a-InGaZnO (In:Ga:Zn = 2:1:3), O atom (bonded to 2 In and 1 Zn; 3.26 Å from the defect) at an O vacancy (charge 0; the missing O was bonded to 3 In; nearest metals In at 1.9 Å, In at 2.0 Å, In at 2.6 Å, Ga at 2.7 Å and Ga at 3.2 Å) by DFT-r2SCAN (remark: such values missed their lab check; a learned potential made the glass) -> ¹⁷O quadrupolar coupling constant C_Q 3.08 MHz, EFG asymmetry parameter η 0.81
bare GaN(10-10), surface Ga atom (bonded to 3 N, and to Cl of the adsorbate; 0.1 Å below the adsorbate-free surface's top heavy atom) beside intact adsorbed SiMe3Cl, coverage 1.01 per nm² by r2SCAN ΔSCF on r2SCAN+rVV10 geometries (remark: its lab check passed, but had no case like this; its calibration, in a metal, may not carry over; at best metastable, as a reacted form is lower) -> Ga 2p3/2 BE (vs. E_vac of the adsorbate-free surface, one-point calibration to experiment) 1122.14 eV
I/Ge(100), coverage 1.6 I nm⁻², adsorbed on the clean p(2×2) buckled-dimer reconstruction, removal of one surface atom as GeI2(g), surface unit cell of 1.28 nm² by r2SCAN+rVV10 (remark: not checked against measurements; an upper bound) -> energy cost of removal at the easiest site found, with any ligands abstracted from the surface 4.22 eV
Si32P4O74 model of phosphosilicate glass with one phosphorus atom per eight silicon atoms, reaction P-O + HBr → P-Br + H-O of one molecule with one P-O bond, one bond, 1.58 Å, low-TS and low-product site, attacked P: 4 O, leaving O: 1 P, 1 Si, at 143° to the bond by r2SCAN+rVV10 (remark: the glass is a bond-switching model) -> calculated gamma-point energy gap of the simulation cell before exposure to the molecule 5.77 eV, calculated Γ-point band gap of the supercell in the pre-reaction complex 4.25 eV, calculated band gap Eg of the simulation cell (Γ point, product) 5.46 eV
protolytic ligand exchange Al(N(CH3)2)3 + PH3 → Al(N(CH3)2)2(PH2) + HN(CH3)2 in the gas phase by r2SCAN-D4//ωB97X-D3(BJ) (remark: the same calculation in ωB97M-V missed its lab check on activation energies) -> ΔH‡(298 K) relative to separated reactants on the singlet surface 42.4 kJ/mol
H2 adsorbed on Al-terminated Al3Ta(110) precovered with 8.6 CH3 per nm², 1.4 nm² cell by rev-vdW-DF2 (remark: the layer has a lower arrangement that the search missed) -> H-H bond length of the adsorbed species 0.75 Å
N absorbed interstitially just under the Si-terminated NbSi2(10-12) surface, N adlayer at 9.8 at./nm² (10 at./cell), most weakly held atom buried at its energetically preferred site 2.15–4.3 Å down, rest of the layer still on the surface by r2SCAN+rVV10 on rescaled rev-vdW-DF2 geometries (remark: the same calculation in rev-vdW-DF2 missed its lab check on pure metals; the layer reconstructs the surface, and other reconstructions may be lower) -> E − E(N on surface) 1.11 eV
Ni3Si [Pm-3m, no. 221], vacancy-mediated migration of hafnium, starting from Hf_Ni + V_Ni, lowest-energy pair with Hf moved to the Si site by RPBE on r2SCAN geometries (remark: the same calculation in r2SCAN missed its lab check; an upper bound) -> activation energy of diffusion at a fixed vacancy concentration 0.54 eV
clean C54-TiSi2(001), O atom (bonded to C; O-C 1.15 Å; one of 2 alike) of intact adsorbed Mo(CO)6, adsorption density 0.64 nm⁻² by r2SCAN+rVV10 (remark: the thin slab distorts; the surface is metastable, as it has a lower form; at best metastable, as a reacted form is lower) -> height relative to the topmost heavy atom of the surface before adsorption 4.3 Å
aqueous-phase hydrolysis of the Si–O linkage in Si(CH3)(OH)2-OH, a cluster mimicking a low-dielectric-constant organosilicate, with the assistance of H3PO4, 3 additional explicit water molecules, 1 M etchant, associative mechanism by PBE0-D3(BJ)/SMD//B3LYP-D4 (remark: this method missed its lab check) -> ΔG‡(25 °C, largest rise from reactants or any earlier minimum) 79.1 kJ/mol, log10 of the Eyring rate constant per bond (s⁻¹) at 25 °C and 1 M etchant -1.1
gaseous SnF4(C2H4), name: (ethylene)tetrafluorotin by G0W0@ωB97X-D3(BJ)//ωB97X-D3(BJ) (remark: not checked against measurements) -> ionisation energy of occupied level 8, counted from the highest, degenerate levels grouped 17.9 eV, ionisation energy of occupied level 9, counted from the highest, degenerate levels grouped 19.0 eV, ionisation energy of occupied level 10, counted from the highest, degenerate levels grouped 21.1 eV, ionisation energy of occupied level 11, counted from the highest, degenerate levels grouped 26.2 eV, ionisation energy of occupied level 12, counted from the highest, degenerate levels grouped 36.1 eV, ionisation energy of occupied level 13, counted from the highest, degenerate levels grouped 36.7 eV
vacuum-separated Hf0.5Zr0.5O2 (-111) slab containing 6 cation layers and constructed from the monoclinic structure (space group P21/c), Hf/Zr alternating planes, bare surfaces, 2 Nd_Hf and 1 V_O per 44 Å² cell, dopants in the central layers by LDA on r2SCAN+rVV10 geometries (remark: not checked against measurements) -> Nd doping energy relative to hexagonal Nd2O3 as reactant and monoclinic HfO2 as product 0.739 eV per Nd, doping-induced change in vacuum-level offset (absolute value) 0.33 eV
NiSi2 [Fm-3m, no. 225], random distribution of F on the Si sublattice, 12.1 defects per 100 lattice sites, i.e. 18% of the Si sublattice by DFT-PBEsol (remark: the lattice partly rebuilt itself on relaxing; not fully relaxed) -> g(EF), electronic density of states per atom at the Fermi level 0.26 states/(eV atom)
amorphous In-Ga-Zn oxide (In:Ga:Zn = 2:3:1), O atom (bonded to 1 In and 2 Ga; 3.28 Å from the defect) at an O vacancy holding two H (charge +2; as one H on metal and a hydroxyl; the missing O was bonded to 1 In and 2 Ga; nearest metals Ga at 1.9 Å, In at 1.9 Å, Ga at 3.1 Å, Ga at 3.2 Å and Ga at 3.6 Å) by HSE06 on r2SCAN geometries (remark: such values missed their lab check; a learned potential made the glass; includes a lasting rearrangement of the glass; the sign means little, as η is near 1) -> ¹⁷O quadrupolar coupling constant C_Q -2.96 MHz
hafnon (HfSiO4), titanium–silicon complex (Ti_Hf–Si_Hf), charge -1, spin 1/2, about Cs symmetry, nucleus: Ti with 7 O at 1.97 to 2.21 Å, part of the defect and with the most spin by PBEsol on HSE06 geometries (remark: not checked against measurements) -> CQ(⁴⁷Ti) 41.1 MHz
theta-Al2O3, hafnium incorporated on the aluminum sublattice (Hf_Al), Al site with O coordination number 6 and average bond distance 1.93 Å, supercell moment 1 μB for charge 0, 0 μB for charge -1 by DD-r2SCAN (remark: such values missed their lab check) -> free-to-bound emission linewidth at 0 K (hole capture in charge state -1) 0.75 eV
cassiterite (SnO2), mercury incorporated on the tin sublattice (Hg_Sn), global-minimum configuration found for each charge state by DFT-r2SCAN (remark: the supercell may bias an open shell's anisotropy; not checked against measurements) -> formation energy shift per percent of tensile biaxial (001) strain, q = +1, at EF = EV 44 meV/%, formation energy change per unit tensile strain under [100] uniaxial stress, q = +1, EF at the valence band maximum 9 meV/%
a-InGaZnO (In:Ga:Zn = 1:3:6), Ga atom (bonded to 4 O; 3.85 Å from the defect) at interstitial H (charge -1; as H on metal; nearest metals Zn at 1.6 Å, Zn at 1.7 Å, Zn at 2.9 Å, Zn at 3.1 Å and Zn at 3.2 Å) by LAK on r2SCAN geometries (remark: such values missed their lab check; a learned potential made the glass; usually not the lowest form at this charge; includes a lasting rearrangement of the glass) -> NQCC C_Q for Ga-71 5.2 MHz
O vacancy in the near-interface region of crystalline monoclinic ZrO2(001) on amorphous SiO2, 0.2 Å into the monoclinic ZrO2 from interface 1, total charge 0, reaction: the O vacancy + H2 → 2 H on its cations by DFT-r2SCAN (remark: one path at one site in one model; not checked against measurements) -> forward activation energy 0.63 eV, back-reaction barrier, Eb,rev 1.60 eV, reaction energy -0.98 eV
hexagonal La2O3 with a bare (0001) surface, surface O atom (bonded to H and 3 La; 0.5 Å above the adsorbate-free surface's top heavy atom) beside reacted H2S (split into SH (on La) and H (on O)), adsorption density 0.83 nm⁻² by r2SCAN ΔSCF on r2SCAN+rVV10 geometries (remark: its lab check passed, but had no case like this; other products may be lower; a little less sure, as it converged slowly) -> O 1s BE (vs. E_vac of the adsorbate-free surface, one-point calibration to experiment) 536.05 eV
Cu2Al3 [P-3m1], free-standing 0.61 nm diameter [0001] nanowire, 10 atoms per repeat, as Al6Cu4 by DFT-r2SCAN (remark: partly reconstructed from the ideal cut) -> broadened density of states at the Fermi level (EF in the band gap) 0.0099 states/(eV atom)
fluorinated rutile TiO2(110), with 5.2 terminal F and 5.2 bridging F per nm², band of the symmetric Ti-F stretch of F bonded to two Ti (mixed with the motion of the slab's own bonds; 6 modes per cell), 1.1 nm² cell by r2SCAN+rVV10 (remark: such values missed their lab check in r2SCAN+rVV10; one of several forms of this termination; less sure, as it couples to atoms that were held) -> intensity-weighted ⟨ν̃_harm⟩ 546 1/cm
gas-phase dissociative electron attachment e⁻ + HiPr-fmd → CH3CHNHCHNCH(CH3)2 + CH3⁻, parent molecule: N,N'-diisopropylformamidine by CCSD(T)//ωB97X-D3(BJ) (remark: not checked against measurements) -> thermochemical threshold Eth(0 K) 3.45 eV
4H-SiC [P63mc], Ag on Si's site, 4H polytype, charge +1, spin 1, on the hexagonal site of Si, about C1 symmetry, nucleus: C with 3 Si at 1.85 to 1.86 Å and 1 Ag at 2.15 Å, with the most spin, mean of 2 alike by DD-PBE0 on HSE06 geometries -> isotropic ¹³C hyperfine coupling constant 19.2 MHz, b(¹³C) (where A∥ = a + 2b) 19.4 MHz, atomic spin population (Voronoi partitioning) 0.423 electrons